Simulation summary

Within r2SCAN+D3(BJ), C<sub>4</sub>H<sub>9</sub>Cl<sub>2</sub>F<sub>3</sub>O<sub>3</sub>PTeSb (P2<sub>1</sub>/c) is found to have a crystal density of 2.722 g/cc, an average distance from each atom to its closest neighbor of 1.449 Å, a c of 11.97 Å, a conventional-cell β of 117.1 ° and a mean Te-site bond distance (CN = 3) of 2.023 Å. Np<sub>3</sub>Se<sub>4</sub> (I-43d) was studied in MVS, where its density of states within about 0.4 eV of the Fermi energy equals 0.448 states/eV per atom, its electron spin polarization in an energy window around E<sub>F</sub> equals 56.56 % and its largest single-site spin moment (m<sub>max</sub>) equals 4.076 Bohr magnetons. Within rVV10, C<sub>18</sub>H<sub>10</sub>Cl<sub>2</sub>O<sub>2</sub>Se<sub>2</sub> (P-1) (external pressure of 4 GPa) is found to have a calculated direct band gap of 0.892 eV. Within r2SCAN, Al<sub>2</sub>CoPd<sub>6</sub> (Fmmm) (remark: not the ground state) is found to have a polycrystalline longitudinal sound velocity of 5.046 km/s, a S-wave velocity of the polycrystalline material of 2.431 km/s and a θ<sub>D</sub>^el of 335.9 K.